Calculated properties

Q: What does LAK on r²SCAN geometries give for an In atom (bonded to 6 O; 3.83 Å from the defect) at interstitial H (charge -1; as H on metal; nearest metals In at 1.7 Å, In at 2.3 Å, Ga at 3.0 Å, In at 3.1 Å and Ga at 3.1 Å) in amorphous indium gallium oxide with an atomic In:Ga ratio of 1:2 (remark: such values missed their lab check, which had only other elements; a learned potential made the glass; usually not the lowest form at this charge)?
A: The quadrupole coupling C_Q of ¹¹⁵In is -253 MHz.

Q: What does r²SCAN on r²SCAN+rVV10 geometries give for a C atom (bonded to O and Ru, and to Cu of the surface; one of 2 alike) of intact adsorbed RuCpEt(CO)2 on bare (111)-oriented copper surface (adsorbate coverage of 1.14 per nm²)?
A: The Bader charge of C (ground state) is 0.81 e, the Bader charge of C (with the core hole, counting its charge) is 0.10 e and the adsorbate's gain of Bader electrons with the core hole (which overstates the charge transfer) is 1.06.

Q: What does RPBE on r²SCAN geometries give for vacancy-mediated iridium diffusion in titanium carbide (space group Fm-3m) (substitutional on the Ti site, paired with V_Ti) (remark: not checked against measurements; activation energies built on it missed their lab check)?
A: The migration barrier (in all three dimensions) is 6.43 eV and the top of the highest hop in which the guest moves (above the lowest guest-vacancy pair) is 6.38 eV.

Task: estimate the PBEsol on HSE06 geometries result for the fluorine-titanium pair (FO–TiZr) in monoclinic zirconia (charge 0, spin 1/2, on the O site with 3 Zr at a mean 2.09 Å, about C1 symmetry, nucleus: Ti with 6 O at 2.03 to 2.27 Å and 1 F at 2.14 Å, part of the defect and with the most spin).
Answer: net spin on the atom (in its Voronoi cell) 0.800 electrons

Task: estimate the binary-encounter-Bethe (BEB) theory on G0W0 levels//ωB97X-D3(BJ) result for gaseous InEt2 (name: diethylindium) (remark: not checked against measurements).
Answer: total electron-impact ionization cross section at 50 eV 17.0 Å², total electron-impact ionization cross section at 70 eV 17.7 Å², total electron-impact ionization cross section at 100 eV 17.0 Å², total electron-impact ionization cross section at 200 eV 13.5 Å², total electron-impact ionization cross section at 500 eV 7.95 Å² and total electron-impact ionization cross section at 1000 eV 4.85 Å²

Task: estimate the LC-ωPBE-D3(BJ)/SMD//B3LYP-D4 result for Si–Si bond cleavage in the silicon cluster model SiH3-SiH3 by HF in water (microsolvated with 1 extra H2O, 1 mol·L⁻¹ etchant, adduct-free direct route) (remark: this method missed its lab check; a structure keeps a stray imaginary mode).
Answer: Gibbs energy barrier at 25 °C (largest rise from the reactants or any minimum reached first) 157.1 kJ/mol and log10 of the Eyring rate per bond in s⁻¹ (25 °C, 1 mol/L of etchant) -14.7

Q: What does r²SCAN+rVV10 with HSE06 band edges give for a tantalum-on-aluminum substitution (TaAl) in AlGaSb2 (space group P-4m2) (alloy with an ordered atomic arrangement)?
A: The highest stable charge is 1 e and the lowest stable charge is 0.00 e.

Task: estimate the G0W0@ωB97X-D3(BJ)//ωB97X-D3(BJ) result for gaseous PtCl4 (name: platinum tetrachloride) (remark: not checked against measurements).
Answer: binding energy of occupied level 1 (counted from the highest, with levels of like energy grouped) 10.8 eV, binding energy of occupied level 2 (counted from the highest, with levels of like energy grouped) 10.9 eV, binding energy of occupied level 3 (counted from the highest, with levels of like energy grouped) 11.2 eV, binding energy of occupied level 4 (counted from the highest, with levels of like energy grouped) 11.3 eV, binding energy of occupied level 5 (counted from the highest, with levels of like energy grouped) 11.9 eV and binding energy of occupied level 6 (counted from the highest, with levels of like energy grouped) 12.0 eV

Task: estimate the HSE06 on r²SCAN geometries result for a Zn atom (neighbours O at 1.94 and 1.95 Å; H at 1.75 Å; nearest metal Zn at 2.67 Å; 1.56 Å from the defect) at an O vacancy holding one H (charge -1; as H on metal; the missing O was bonded to 1 In and 2 Zn; nearest metals Zn at 1.6 Å, Zn at 1.8 Å, In at 1.8 Å, In at 2.8 Å and Zn at 2.8 Å) in amorphous multicomponent oxide with In, Ga and Zn cations in a mole ratio of 1:1:4 (remark: such values missed their lab check; a learned potential made the glass; metals trap two of the electrons, and in HSE06 such forms are almost never as stable as charge +1).
Answer: quadrupole coupling C_Q of ⁶⁷Zn 24.6 MHz and field-gradient asymmetry η 0.41

Task: estimate the DFT-HSE06 result for H_i near the a-HfO2/a-Al2O3 interface (amorphous Al2O3 layer, 1.1 Å away from interface 1, bonded to 1 oxygen when the charge is +1, and to 1 aluminum and 1 hafnium when it is -1) (remark: one site in one model; its depth differs with its charge; this method missed its lab check).
Answer: transition level above valence band of amorphous HfO2 (+1/-1) 3.68 eV, transition level below conduction band of amorphous HfO2 (+1/-1) 1.87 eV, transition level above valence band of amorphous Al2O3 (+1/-1) 3.79 eV and transition level below conduction band of amorphous Al2O3 (+1/-1) 1.65 eV

Task: estimate the HSE06 ΔSCF on r²SCAN+rVV10 geometries result for a C atom (in C12H33HfN4; bonded to 3 H and N; C-N 1.46 Å; one of 3 alike) of reacted Hf(NEtMe)4 (turned into C12H33HfN4 (with H from the slab, on Hf and O)) on (-111) face of monoclinic-phase HfO2 hydroxylated to 2.3 terminal and 2.3 bridging OH nm⁻² with 2.3 coadsorbed H2O nm⁻² (adsorbate coverage of 0.76 per nm²) (remark: its lab check passed, but had no case like this; other products may be lower).
Answer: core-level C 1s binding energy (from the vacuum level of the adsorbate-free surface, calibrated to one measured line) 290.20 eV

Task: estimate the LAK on r²SCAN geometries result for a Zn atom (bonded to 4 O; 3.36 Å from the defect) at an O vacancy (charge +2; the missing O was bonded to 2 Ga and 1 Zn; nearest metals Zn at 2.1 Å, Ga at 2.4 Å, Zn at 2.9 Å, Ga at 2.9 Å and In at 3.1 Å) in amorphous InGaZnO4 (remark: such values missed their lab check; a learned potential made the glass).
Answer: quadrupole coupling C_Q of ⁶⁷Zn -17.3 MHz

Task: estimate the RPBE on rescaled r²SCAN geometries result for the bound P–vacancy pair, with the vacancy on the Ti site, in titanium monosilicide (space group Pnma) (P coordinated by 2 Si and 6 Ti, one Si atom displaced from its own site onto the Ti sublattice) (remark: not checked against measurements).
Answer: binding energy of interstitial P to the vacancy (positive if they attract, without zero-point energy) 2.62 eV and binding energy of interstitial P to the vacancy (positive if they attract, with zero-point energy from r2SCAN) 2.63 eV

Q: What does DFT-HSE06 give for a niobium substitutional (NbC) in carbon (space group Fd-3m) (charge -1, spin 1, about Td symmetry, nucleus: C with 4 C at 1.53 to 1.55 Å, 4.38 Å from the atom with the most spin, mean of 12 alike)?
A: The isotropic ¹³C hyperfine coupling a is 2.10 MHz, the axial ¹³C hyperfine coupling b (A∥ = a + 2b) is 0.22 MHz, the net spin on the atom (in its Voronoi cell) is 0.001 electrons and the net s spin on the atom (in its PAW sphere) is 0.001 electrons.

Task: estimate the DFT-HSE06 result for near-interface O vacancy in SiO2/GaN(1-100) (within amorphous SiO2 at 1.5 Å from interface 1, bonded neighbors of site: 2 Si, EF − EV(GaN) = 0, vs. molecular O2) (remark: one site in one model; not checked against measurements).
Answer: formation energy (charge 0) 5.08 eV

Q: What does r²SCAN+rVV10 give for a substrate-free Hf0.5Zr0.5O2 film 5 cation layers thick, cut parallel to the (211) plane of the antipolar Pbca crystal (Miller indices for a 10.0 × 5.2 × 5.1 Å cell, alternating Hf and Zr planes, relaxed in-plane lattice, areas of the as-cut cell, unpassivated) (remark: not checked against measurements)?
A: The mean bond length in cation layer 1 (counted from the face with the higher vacuum level) is 2.110 Å, the mean bond length in cation layer 2 (counted from the face with the higher vacuum level) is 2.131 Å, the mean bond length in cation layer 3 (counted from the face with the higher vacuum level) is 2.131 Å, the mean bond length in cation layer 4 (counted from the face with the higher vacuum level) is 2.131 Å and the mean bond length in cation layer 5 (counted from the face with the higher vacuum level) is 2.110 Å.